Relaxed structures from a DFT study of these cases:
- N on Si's site with added H near the interface of Si3N4 on Si(001)
- N on Si's site near the interface of Si3N4 on Si(001)

They can include metastable forms and reference structures, such as a clean host or a free molecule. Learned potentials proposed many of the starting structures, and made any amorphous part.

A periodic cell (H19N73Si162), relaxed in r2SCAN:
254
Lattice="11.5491 0 0 0 11.5491 0 0.5542 0.4135 28.1478" pbc="T T T"
H 7.217 2.528 0.013
Si 6.566 8.93 0.048
N 6.867 3.493 0.068
N 11.399 4.998 0.108
N 6.557 10.618 0.127
H 0.103 5.961 0.296
N 4.049 3.897 0.477
N 4.159 0.203 0.575
Si 9.712 0.433 0.806
Si 9.914 4.524 0.984
Si 9.719 8.447 0.971
Si 2.487 3.43 1.154
Si 5.643 3.76 1.25
Si 2.55 11.493 1.237
Si 2.821 7.699 1.331
Si 5.644 11.389 1.419
Si 5.218 7.814 1.562
Si 9.953 2.331 2.236
Si 2.13 5.632 2.338
Si 9.758 6.361 2.372
Si 5.882 5.784 2.524
Si 9.629 10.179 2.49
Si 5.982 1.859 2.635
Si 2.16 9.611 2.577
Si 2.263 1.769 2.713
Si 5.713 9.664 2.949
Si 0.179 6.004 3.675
Si 0.194 2.103 3.792
Si 8.044 2.088 3.779
Si 7.872 6.015 3.783
Si 0.096 9.846 3.772
Si 3.959 5.737 3.897
Si 7.828 9.82 3.97
Si 4.108 1.849 4.113
Si 3.827 9.706 4.232
Si 7.92 4.035 5.118
Si 0.177 4.067 5.099
Si 0.164 7.862 5.109
Si 0.159 0.186 5.206
Si 7.934 0.186 5.326
Si 4.045 3.881 5.298
Si 3.947 7.676 5.327
Si 7.846 7.86 5.25
Si 3.934 11.586 5.595
Si 2.061 3.967 6.543
Si 9.82 3.992 6.5
Si 9.821 7.789 6.528
Si 6.013 4.006 6.561
Si 1.998 7.783 6.594
Si 5.924 7.828 6.61
Si 5.994 0.149 6.713
Si 9.901 11.613 6.721
Si 1.899 11.636 6.812
Si 9.829 2.116 7.936
Si 2.054 5.867 7.927
Si 9.8 5.883 7.903
Si 2.017 2.122 8.001
Si 5.971 2.129 7.986
Si 5.96 5.914 7.954
Si 5.958 9.736 8.003
Si 1.723 9.58 8.084
Si 10.105 9.562 8.057
N 11.682 9.132 8.902
Si 7.912 2.143 9.312
Si 3.998 2.154 9.293
Si 7.885 5.942 9.296
Si 11.705 5.939 9.278
Si 3.997 5.956 9.27
Si 7.991 9.713 9.332
Si 3.878 9.76 9.306
Si 11.686 2.312 9.372
H 0.349 10.909 9.83
Si 11.703 7.996 10.342
Si 3.998 0.189 10.591
Si 7.92 0.175 10.588
Si 3.995 4.081 10.671
Si 7.878 4.07 10.703
Si 7.859 7.819 10.728
Si 4.005 7.854 10.685
Si 11.755 0.479 10.768
Si 11.716 4.174 10.769
Si 5.959 0.222 11.889
Si 9.796 0.2 11.988
Si 2.151 0.331 12.026
Si 5.912 4.101 12.03
Si 9.861 7.898 11.95
Si 2.028 7.961 11.958
Si 9.789 4.127 12.086
Si 2.118 4.151 12.096
Si 5.907 7.845 12.085
Si 5.888 2.138 13.291
Si 9.8 2.128 13.286
Si 9.811 9.803 13.314
Si 2.06 9.917 13.291
Si 5.976 9.887 13.261
Si 2.173 2.207 13.403
Si 5.878 5.939 13.539
Si 9.835 6.022 13.511
Si 2.097 6.05 13.52
Si 7.847 2.067 14.532
Si 4.037 10.049 14.543
Si 11.731 2.071 14.6
Si 7.874 9.769 14.646
Si 11.709 9.817 14.694
Si 4.056 2.243 14.805
Si 7.83 5.912 14.868
Si 11.758 5.977 14.953
Si 4.003 5.996 15.063
Si 7.857 11.75 15.905
Si 4.12 8.263 15.961
Si 11.644 11.759 16.01
Si 4.013 0.307 16.108
Si 7.878 3.804 16.06
Si 11.72 3.844 16.09
Si 7.773 7.908 16.128
Si 11.84 8.017 16.229
Si 4.003 3.861 16.563
H 9.609 9.819 17.138
Si 9.684 0.709 17.277
Si 9.802 3.192 17.272
Si 9.742 8.329 17.299
Si 1.996 0.262 17.39
Si 2.36 8.702 17.39
Si 6.032 11.731 17.369
Si 5.908 8.562 17.454
Si 6.18 3.27 17.633
Si 1.815 3.341 17.723
N 6.078 10.165 18.17
N 2.113 10.27 18.252
N 6.282 1.587 18.434
N 1.634 1.666 18.47
N 2.775 7.454 18.543
N 5.657 7.405 18.73
H 6.391 6.705 18.803
N 9.815 4.022 18.87
N 6.661 4.365 18.949
N 1.347 4.547 18.94
H 11.59 7.2 18.897
H 6.812 10.128 18.888
N 4.029 5.12 19.439
Si 4.186 6.854 19.405
N 11.137 9.902 19.434
Si 9.932 11.167 19.394
Si 1.361 7.35 19.538
Si 9.829 8.722 19.611
Si 8.238 4.085 19.669
Si 11.342 4.264 19.759
Si 1.25 10.166 19.786
Si 0.793 1.383 20.04
N 8.757 10.086 20.123
N 10.68 0.884 20.212
Si 6.425 1.702 20.201
Si 5.382 4.321 20.192
Si 2.481 4.911 20.265
H 10.058 1.666 20.387
N 1.641 8.751 20.548
N 7.838 2.628 20.6
N 5.119 2.721 20.698
N 0.516 2.938 20.652
N 1.753 6.35 20.816
N 1.6 11.551 20.802
H 4.012 10.266 20.865
N 9.307 7.765 20.983
H 6.142 8.679 21.02
N 8.404 5.053 21.091
N 4.166 7.188 21.185
N 10.963 5.074 21.274
N 6.002 0.569 21.49
Si 2.588 7.741 21.528
H 6.527 5.807 21.617
Si 8.36 9.22 21.598
N 5.79 5.116 21.674
Si 9.607 6.154 21.686
N 6.632 9.224 21.728
N 3.098 4.388 21.814
N 3.998 10.403 21.877
Si 11.259 3.489 22.043
Si 8.312 3.587 21.988
Si 4.899 1.802 22.149
Si 4.291 5.717 22.219
Si 2.662 11.481 22.226
Si 5.712 10.578 22.282
N 3.184 1.583 22.356
N 9.795 2.771 22.374
H 11.599 8.754 22.486
Si 2.516 3.113 22.832
H 11.031 11.558 22.801
N 11.313 7.961 23.05
N 2.417 8.078 23.116
N 0.831 3.04 23.215
N 8.973 9.532 23.232
N 9.293 6.41 23.423
N 8 3.798 23.701
N 5.45 2.026 23.813
Si 9.824 8.076 23.833
N 2.107 10.839 23.803
N 10.899 11.512 23.812
N 8.231 0.935 23.857
Si 9.115 2.405 23.896
N 4.223 5.944 23.927
Si 1.113 7.425 23.935
N 6.061 10.817 23.997
N 1.365 5.783 24.104
H 4.441 7.913 24.238
Si 9.235 11.07 24.181
Si 2.677 9.246 24.317
Si 6.596 0.874 24.443
N 3.091 3.523 24.376
H 0.602 5.273 24.539
Si 8.394 5.313 24.482
N 4.31 8.814 24.689
Si 11.995 2.737 24.838
Si 2.832 5.195 24.758
Si 0.805 11.531 24.775
N 7.046 6.286 24.893
Si 5.498 5.627 25.028
N 10.288 2.502 25.065
Si 4.472 2.783 25.068
N 1.414 8.431 25.327
Si 5.567 9.76 25.281
N 1.3 1.477 25.533
N 10.104 8.384 25.556
N 5.248 4.121 25.797
N 11.952 4.073 25.908
N 8.813 10.821 25.857
N 9.106 4.857 26.019
N 11.89 10.705 26.148
N 6.583 0.994 26.189
N 3.931 1.716 26.314
Si 10.31 3.705 26.253
N 6.989 8.821 26.287
Si 11.67 9.026 26.263
Si 8.824 9.208 26.357
N 2.822 5.315 26.502
Si 6.774 7.057 26.454
N 4.757 10.566 26.518
N 5.199 6.498 26.584
Si 2.312 1.699 26.941
Si 5.042 0.619 27.001
H 4.048 10.02 26.99
Si 8.004 11.92 27.034
Si 4.454 5.036 27.085
Si 1.421 4.554 27.172
H 10.27 3.225 27.632
Si 8.578 5.051 27.692
N 7.791 6.556 27.701
Si 12.001 11.061 27.828
N 9.037 1.307 27.906
N 2.062 3.157 27.947
H 3 8.3 28.047
N 11.607 9.232 28.03
N 2.043 11.862 27.993
H 8.391 7.281 28.084
N 8.847 8.98 28.066

A periodic cell (H19N73Si162), relaxed in r2SCAN:
254
Lattice="11.5491 0 0 0 11.5491 0 0.5542 0.4135 28.1478" pbc="T T T"
H 7.216 2.535 0.012
Si 6.566 8.932 0.045
N 6.868 3.501 0.066
N 11.403 5.002 0.109
N 6.559 10.621 0.128
H 0.103 5.968 0.29
N 4.049 3.905 0.477
N 4.16 0.206 0.575
Si 9.714 0.438 0.803
Si 9.917 4.529 0.984
Si 9.72 8.451 0.97
Si 2.488 3.435 1.154
Si 5.643 3.768 1.248
Si 2.551 11.498 1.237
Si 2.822 7.702 1.33
Si 5.646 11.392 1.418
Si 5.218 7.817 1.559
Si 9.956 2.337 2.233
Si 2.132 5.637 2.341
Si 9.76 6.366 2.373
Si 5.882 5.791 2.53
Si 9.63 10.183 2.489
Si 5.984 1.867 2.626
Si 2.163 9.614 2.576
Si 2.265 1.774 2.712
Si 5.714 9.664 2.947
Si 0.181 6.006 3.677
Si 0.197 2.109 3.791
Si 8.044 2.1 3.77
Si 7.876 6.023 3.787
Si 0.098 9.851 3.768
Si 3.958 5.748 3.904
Si 7.829 9.825 3.968
Si 4.116 1.864 4.104
Si 3.83 9.713 4.231
Si 7.923 4.041 5.119
Si 0.179 4.07 5.103
Si 0.167 7.869 5.107
Si 0.162 0.188 5.202
Si 7.925 0.2 5.309
Si 4.046 3.889 5.3
Si 3.944 7.689 5.337
Si 7.851 7.869 5.257
Si 3.947 11.601 5.579
Si 2.063 3.969 6.547
Si 9.822 3.99 6.503
Si 9.833 7.784 6.535
Si 6.015 4.008 6.563
Si 1.987 7.785 6.606
Si 5.927 7.832 6.615
Si 5.997 0.159 6.71
Si 9.887 11.636 6.697
Si 1.919 0.115 6.791
Si 9.835 2.116 7.942
Si 2.058 5.867 7.931
Si 9.798 5.879 7.907
Si 2.012 2.128 8.008
Si 5.972 2.132 7.99
Si 5.962 5.915 7.955
Si 10.017 9.599 8.019
Si 5.965 9.744 8
Si 1.822 9.622 8.055
N 11.691 9.299 9.024
Si 3.997 2.148 9.294
Si 7.913 2.138 9.315
Si 7.884 5.938 9.301
Si 11.705 5.93 9.275
Si 4.001 5.951 9.275
Si 7.97 9.722 9.347
Si 3.913 9.766 9.316
Si 11.686 2.234 9.394
H 11.699 10.224 9.621
Si 11.712 7.935 10.436
Si 3.993 0.189 10.604
Si 7.926 0.18 10.608
Si 11.742 0.325 10.674
Si 3.993 4.073 10.674
Si 7.88 4.064 10.707
Si 4.01 7.848 10.686
Si 7.861 7.815 10.729
Si 11.714 4.14 10.755
Si 5.957 0.225 11.895
Si 9.831 0.205 11.974
Si 2.096 0.301 11.98
Si 5.912 4.096 12.031
Si 2.05 7.937 11.99
Si 9.846 7.886 11.982
Si 2.111 4.129 12.094
Si 9.793 4.117 12.086
Si 5.91 7.844 12.091
Si 5.883 2.137 13.297
Si 9.795 2.117 13.284
Si 9.808 9.814 13.314
Si 2.059 9.915 13.29
Si 5.975 9.888 13.265
Si 2.164 2.17 13.379
Si 5.879 5.934 13.541
Si 2.102 6.021 13.53
Si 9.832 6.004 13.524
Si 7.845 2.068 14.532
Si 4.033 10.047 14.544
Si 11.73 2.063 14.591
Si 7.874 9.769 14.649
Si 11.708 9.81 14.692
Si 4.042 2.238 14.797
Si 7.827 5.904 14.876
Si 11.759 5.968 14.959
Si 4.006 5.986 15.07
Si 7.855 11.751 15.905
Si 4.118 8.259 15.96
Si 11.643 11.755 16.007
Si 4.012 0.307 16.107
Si 7.873 3.797 16.066
Si 11.721 3.832 16.088
Si 7.772 7.906 16.129
Si 11.839 8.012 16.23
Si 4.002 3.851 16.563
H 9.613 9.815 17.138
Si 9.684 0.704 17.275
Si 9.801 3.187 17.272
Si 9.741 8.324 17.299
Si 1.994 0.259 17.388
Si 2.359 8.7 17.39
Si 6.03 11.73 17.369
Si 5.906 8.561 17.453
Si 6.178 3.267 17.636
Si 1.814 3.337 17.723
N 6.073 10.164 18.17
N 2.113 10.268 18.252
N 6.28 1.584 18.437
N 1.633 1.663 18.47
N 2.774 7.452 18.544
N 5.657 7.405 18.732
H 6.392 6.707 18.806
N 9.816 4.019 18.87
N 1.347 4.545 18.94
H 11.589 7.199 18.899
H 6.809 10.126 18.887
N 6.661 4.364 18.951
N 4.029 5.119 19.441
Si 4.186 6.853 19.404
N 11.136 9.9 19.434
Si 9.931 11.166 19.392
Si 1.36 7.349 19.538
Si 9.828 8.721 19.611
Si 8.238 4.083 19.669
Si 11.342 4.263 19.758
Si 1.249 10.164 19.785
Si 0.792 1.382 20.039
N 8.757 10.085 20.123
N 10.678 0.882 20.213
Si 6.424 1.702 20.202
Si 5.382 4.321 20.193
Si 2.481 4.91 20.264
H 10.057 1.665 20.386
N 1.64 8.75 20.549
N 7.838 2.627 20.602
N 5.119 2.721 20.699
N 0.515 2.937 20.653
N 1.752 6.349 20.817
N 1.599 11.55 20.802
H 4.011 10.264 20.866
N 9.306 7.765 20.984
H 6.143 8.679 21.02
N 8.404 5.053 21.091
N 4.166 7.188 21.185
N 10.963 5.073 21.273
N 6.002 0.57 21.492
Si 2.587 7.74 21.527
H 6.527 5.807 21.619
Si 8.359 9.221 21.597
N 5.79 5.116 21.676
Si 9.607 6.154 21.685
N 6.632 9.224 21.73
N 3.097 4.388 21.815
N 3.997 10.403 21.878
Si 11.259 3.489 22.042
Si 8.312 3.588 21.989
Si 4.899 1.802 22.15
Si 4.291 5.717 22.218
Si 2.662 11.482 22.224
Si 5.711 10.579 22.282
N 3.183 1.583 22.358
N 9.795 2.772 22.376
H 11.599 8.755 22.483
Si 2.515 3.113 22.832
H 11.032 11.561 22.802
N 11.314 7.964 23.05
N 2.418 8.079 23.116
N 0.831 3.041 23.215
N 8.972 9.534 23.233
N 9.294 6.412 23.423
N 8.001 3.8 23.703
N 5.45 2.028 23.814
Si 9.824 8.078 23.831
N 2.107 10.84 23.803
N 10.899 11.515 23.812
N 8.232 0.936 23.858
Si 9.115 2.407 23.897
N 4.223 5.945 23.927
Si 1.113 7.427 23.934
N 6.061 10.818 23.997
N 1.365 5.785 24.103
H 4.442 7.915 24.24
Si 9.235 11.072 24.18
Si 2.677 9.248 24.315
Si 6.596 0.876 24.443
N 3.09 3.524 24.376
H 0.601 5.274 24.535
Si 8.395 5.315 24.48
N 4.31 8.816 24.69
Si 11.995 2.739 24.838
Si 2.832 5.197 24.756
Si 0.806 11.534 24.774
N 7.047 6.289 24.893
Si 5.499 5.629 25.026
N 10.287 2.504 25.067
Si 4.473 2.785 25.068
N 1.415 8.432 25.327
Si 5.566 9.763 25.281
N 1.3 1.479 25.534
N 10.105 8.386 25.556
N 5.248 4.124 25.797
N 11.952 4.075 25.909
N 8.814 10.824 25.857
N 9.107 4.862 26.019
N 11.892 10.707 26.148
N 6.584 0.996 26.19
N 3.932 1.719 26.314
Si 10.31 3.708 26.252
N 6.99 8.824 26.287
Si 11.67 9.028 26.262
Si 8.826 9.211 26.356
N 2.822 5.319 26.5
Si 6.774 7.06 26.453
N 4.757 10.568 26.519
N 5.199 6.502 26.583
Si 2.313 1.702 26.941
Si 5.043 0.622 27.001
H 4.048 10.023 26.991
Si 8.005 11.922 27.034
Si 4.453 5.04 27.083
Si 1.422 4.558 27.17
H 10.268 3.232 27.633
Si 8.579 5.057 27.69
N 7.791 6.561 27.701
Si 12.002 11.063 27.827
N 9.037 1.31 27.907
N 2.063 3.161 27.947
H 2.998 8.302 28.047
N 11.608 9.235 28.03
N 2.043 11.866 27.994
H 8.391 7.287 28.083
N 8.848 8.983 28.066

A periodic cell (H19N73Si162), relaxed in r2SCAN:
254
Lattice="11.5491 0 0 0 11.5491 0 0.5542 0.4135 28.1478" pbc="T T T"
H 7.188 2.598 0.009
Si 6.562 8.971 0.043
N 6.861 3.569 0.06
N 11.406 5.051 0.09
N 6.56 10.66 0.127
H 0.12 6.012 0.273
N 4.043 3.979 0.473
N 4.161 0.241 0.575
Si 9.713 0.483 0.794
Si 9.921 4.591 0.975
Si 9.715 8.492 0.973
Si 2.486 3.494 1.147
Si 5.638 3.849 1.243
Si 2.551 11.547 1.24
Si 2.815 7.762 1.333
Si 5.65 11.441 1.418
Si 5.208 7.87 1.552
Si 9.957 2.407 2.207
Si 2.128 5.708 2.358
Si 9.763 6.425 2.379
Si 9.627 10.236 2.482
Si 5.984 1.953 2.586
Si 5.878 5.876 2.569
Si 2.161 9.673 2.584
Si 2.27 1.841 2.703
Si 5.717 9.705 2.945
Si 8.028 2.212 3.729
Si 0.181 6.107 3.698
Si 0.198 2.214 3.762
Si 7.89 6.131 3.823
Si 0.095 9.934 3.768
Si 3.938 5.858 3.943
Si 7.828 9.888 3.967
Si 4.14 1.978 4.065
Si 3.834 9.78 4.229
Si 7.923 4.132 5.122
Si 0.177 4.164 5.102
Si 0.163 7.972 5.142
Si 0.157 0.303 5.16
Si 7.875 0.312 5.227
Si 4.042 3.981 5.307
Si 7.899 7.976 5.33
Si 3.894 7.799 5.417
Si 4.008 0.161 5.499
Si 9.823 4.142 6.511
Si 2 0.3 6.649
Si 9.808 0.271 6.568
Si 2.056 4.113 6.556
Si 6.015 4.065 6.568
Si 5.928 7.881 6.627
Si 6.005 0.204 6.703
Si 1.917 7.981 6.723
Si 9.899 7.989 6.661
Si 9.799 2.227 7.892
Si 2.03 2.23 7.963
Si 5.967 2.172 7.982
Si 2.034 5.993 7.979
Si 5.963 5.959 7.972
Si 9.826 6.009 7.962
Si 5.961 9.774 8.007
Si 10.094 9.984 8.032
Si 1.732 9.99 8.053
N 11.682 10.382 8.859
Si 11.673 2.144 9.312
Si 3.991 2.164 9.286
Si 7.906 2.162 9.307
Si 3.998 5.969 9.293
Si 7.889 5.962 9.319
Si 3.876 9.793 9.304
Si 7.996 9.762 9.338
Si 11.711 5.859 9.367
H 0.202 8.845 10.253
Si 11.686 11.549 10.257
Si 4.005 0.183 10.583
Si 7.875 0.186 10.593
Si 3.989 4.067 10.678
Si 7.878 4.066 10.713
Si 3.984 7.848 10.707
Si 7.896 7.825 10.746
Si 11.71 3.993 10.756
Si 11.742 7.553 10.965
Si 9.858 11.544 11.82
Si 2.012 11.618 11.805
Si 5.936 0.204 11.909
Si 5.909 4.068 12.037
Si 2.107 4.012 12.101
Si 9.79 4.007 12.096
Si 5.916 7.826 12.08
Si 2.164 7.704 12.22
Si 9.76 7.665 12.19
Si 9.845 1.941 13.181
Si 2.099 1.98 13.268
Si 5.881 2.098 13.298
Si 9.801 9.7 13.324
Si 2.056 9.795 13.301
Si 5.968 9.854 13.27
Si 9.775 5.815 13.649
Si 5.878 5.893 13.551
Si 2.164 5.822 13.663
Si 7.879 1.942 14.473
Si 11.723 1.966 14.567
Si 4.029 9.992 14.554
Si 3.995 2.122 14.739
Si 7.865 9.704 14.656
Si 11.7 9.737 14.7
Si 7.787 5.782 14.942
Si 11.759 5.869 15.009
Si 4.044 5.866 15.141
Si 7.848 11.676 15.912
Si 7.872 3.661 16.048
Si 4.11 8.187 15.96
Si 11.638 11.682 16.011
Si 4.007 0.241 16.119
Si 11.719 3.731 16.085
Si 7.771 7.827 16.134
Si 11.833 7.941 16.243
Si 3.994 3.738 16.547
H 9.607 9.756 17.122
Si 9.68 0.639 17.275
Si 9.799 3.106 17.273
Si 9.734 8.269 17.304
Si 5.904 8.496 17.448
Si 2.353 8.653 17.391
Si 6.027 11.661 17.38
Si 1.985 11.756 17.394
Si 6.178 3.156 17.625
Si 1.81 3.272 17.724
N 6.069 10.094 18.172
N 2.105 10.219 18.257
N 6.287 1.503 18.454
N 1.624 1.608 18.478
N 2.767 7.412 18.546
N 5.657 7.342 18.724
H 6.369 6.616 18.762
N 9.811 3.965 18.857
N 6.656 4.296 18.914
N 1.343 4.498 18.927
H 11.583 7.159 18.904
H 6.799 10.056 18.894
N 4.022 5.077 19.42
Si 4.18 6.81 19.398
N 11.127 9.87 19.442
Si 9.924 11.135 19.399
Si 1.355 7.312 19.542
Si 9.816 8.695 19.61
Si 8.232 4.042 19.654
Si 11.336 4.224 19.745
Si 1.242 10.126 19.792
Si 0.781 1.345 20.048
N 8.742 10.06 20.117
N 10.667 0.851 20.224
Si 6.423 1.66 20.211
Si 5.376 4.277 20.163
Si 2.477 4.87 20.253
H 10.047 1.633 20.404
N 7.829 2.601 20.607
N 1.633 8.711 20.551
N 5.109 2.683 20.682
N 0.509 2.905 20.652
N 1.753 6.309 20.815
N 1.591 11.515 20.807
H 4.007 10.234 20.874
N 9.296 7.747 20.985
N 8.399 5.033 21.065
H 6.124 8.642 21.056
N 4.162 7.155 21.174
N 10.956 5.052 21.253
N 5.999 0.549 21.507
Si 2.584 7.705 21.53
N 5.791 5.082 21.64
H 6.529 5.772 21.576
Si 8.351 9.205 21.599
Si 9.599 6.136 21.671
N 6.625 9.206 21.743
N 3.103 4.357 21.804
N 3.993 10.384 21.885
Si 11.254 3.476 22.036
Si 8.302 3.578 21.983
Si 4.89 1.787 22.148
Si 4.299 5.685 22.198
Si 2.658 11.463 22.227
Si 5.705 10.562 22.294
N 3.175 1.565 22.359
N 9.789 2.769 22.375
H 11.6 8.766 22.488
Si 2.511 3.098 22.833
H 11.033 11.568 22.8
N 11.314 7.971 23.048
N 2.42 8.074 23.115
N 0.826 3.04 23.214
N 8.972 9.537 23.227
N 9.297 6.409 23.409
N 7.996 3.807 23.697
N 5.446 2.035 23.808
Si 9.823 8.081 23.827
N 2.103 10.837 23.806
N 10.899 11.525 23.81
N 8.227 0.943 23.852
Si 9.109 2.414 23.899
N 4.23 5.939 23.902
Si 1.11 7.428 23.932
N 6.055 10.822 24.002
N 1.364 5.785 24.081
H 4.447 7.928 24.238
Si 9.235 11.081 24.174
Si 2.674 9.245 24.316
Si 6.592 0.882 24.437
N 3.087 3.527 24.371
H 0.602 5.27 24.514
Si 8.393 5.325 24.471
Si 2.833 5.202 24.735
N 4.307 8.825 24.695
Si 11.986 2.75 24.839
Si 0.808 11.545 24.773
N 7.049 6.307 24.878
Si 5.502 5.644 25.011
N 10.279 2.517 25.07
Si 4.475 2.8 25.065
N 1.408 8.433 25.327
Si 5.561 9.775 25.29
N 1.299 1.494 25.533
N 10.1 8.401 25.553
N 5.245 4.144 25.79
N 11.946 4.092 25.903
N 8.818 10.845 25.854
N 9.107 4.886 26.01
N 11.901 10.72 26.147
N 6.58 1.014 26.182
N 3.931 1.739 26.313
Si 10.304 3.728 26.251
N 6.985 8.852 26.28
Si 11.669 9.042 26.263
Si 6.771 7.088 26.435
Si 8.824 9.233 26.353
N 2.818 5.347 26.476
N 4.752 10.586 26.526
N 5.196 6.531 26.556
Si 2.313 1.732 26.939
Si 8.007 0.403 27.027
Si 5.042 0.642 27.001
H 4.037 10.047 26.996
Si 4.447 5.077 27.066
Si 1.419 4.591 27.155
H 10.263 3.274 27.638
Si 8.586 5.106 27.68
N 7.79 6.603 27.685
Si 12.002 11.091 27.824
N 9.038 1.349 27.891
N 2.068 3.203 27.938
N 11.604 9.262 28.032
N 2.041 11.902 27.998
H 8.38 7.336 28.071
H 2.985 8.36 28.051
N 8.843 9.019 28.064
